Simulation summary

Task: estimate the r2SCAN meta-GGA result for the (11-20) surface of Ba4RuO6 (space group R-3c).
Answer: ionization potential 1.73 eV

Q: What does r2SCAN meta-GGA give for a (110)-oriented surface of tetragonal tungsten bronze Sr3Nb5O15?
A: The surface energy is 1.10 J/m2.

Task: estimate the r2SCAN meta-GGA result for a (20-1)-oriented surface of Th2CI3 (space group C2/m, no. 12).
Answer: surface energy 0.03 J/m2

Q: What does G₀W₀@r2SCAN give for Pd5ZnS (space group P4/mmm, no. 123)?
A: The lifetime of electrons at 2 eV by G0W0 is 8.8 fs, the inelastic mean free path of electrons at 2 eV by G0W0 is 6.3 nm, the inelastic mean free path of electrons at 5 eV by G0W0 is 1.89 nm, the lifetime of holes at 2 eV by G0W0 is 4.4 fs and the inelastic mean free path of holes at 2 eV by G0W0 is 0.9 nm.

Q: What does r2SCAN meta-GGA give for ordered GaAs0.25P0.75 (space group P-43m, no. 215)?
A: The lattice thermal conductivity along a at 300 K by the Boltzmann equation in r2SCAN is 50.25 W/(m K), the lattice thermal conductivity along b at 300 K by the Boltzmann equation in r2SCAN is 50.25 W/(m K), the lattice thermal conductivity along c at 300 K by the Boltzmann equation in r2SCAN is 50.25 W/(m K), the free path beyond which half of the heat is carried at 300 K by the Boltzmann equation in r2SCAN is 368.7 nm, the mean lattice thermal conductivity with one isotope of each element at 300 K by the Boltzmann equation in r2SCAN is 52.32 W/(m K) and the share of the heat-carrying phonons' scattering that is by four-phonon collisions at 300 K by the Boltzmann equation in r2SCAN is 9.4 %.

Task: estimate the r2SCAN+U result for BiNi2InO6 (space group R3, no. 146).
Answer: shear modulus 75 GPa and Young's modulus 194 GPa

Q: What does r2SCAN meta-GGA give for Sc2Fe3Al (space group P6_3/mmc, no. 194)?
A: The density is 5.15 g/cm³, the energy above competing phases is 10 meV/atom, the cohesive energy is 4.53 eV/atom and the states at Fermi level is 0.67 per eV per atom.

Task: estimate the r2SCAN meta-GGA result for Zr(SeO4)2 (space group Pnma, no. 62).
Answer: magnetic moment 0.00 μB/atom